Computed values

compound, space group, case, functional, remark, result
Sc4AlSiNO8, P21/c, -, GGA-PBEsol, -, elastic Debye temperature 632.2 K
SnGd3S, "Pm-3m, #221", -, GGA-PBEsol, -, density 7.602 g/cm³; mean distance to the nearest neighbour 2.784 Å; lattice constant a 5.142 Å; mean distance from the S site to its 6 nearest neighbours 2.571 Å
Al3Cu3Ru4, "Cm, #8", "(001) biaxial strain, ε∥ = +1.6%, ε⊥ = 0", GGA-PBEsol, -, "density of states within about 0.2 eV of the Fermi level 0.878 states/eV per atom; energy relative to the unstrained cell 7.994 meV/atom; mean in-plane stress, positive in tension 6.147 GPa"
Mn5C3, "I4/mcm, #140", keeping the Mn5B3 lattice, PBEsol+DMFT, "doubtful: a control may not isolate what it is meant to, or may not be quite as described", largest lasting moment of a d shell in the paramagnet 1.352 μB
C5H4N2O3S2, P-1, at 1 GPa, r2SCAN+D3(BJ), -, calculated smallest direct gap 2.459 eV
BiLa4As2Te, "P-1, #2", -, PET-OMat-S (machine-learned potential), -, volume 32.5 Å³ per atom
TiC, Cmmm, -, HSE, -, calculated band gap 0.00 eV
Ga4As3Bi, "P-43m, #215", shear strain of +1.5% between the [001] and [110] directions, LDA, "doubtful: the k-mesh, or the interpolation on it, may be too coarse", energy relative to the unstrained cell 0.618 meV/atom; shear stress 0.604 GPa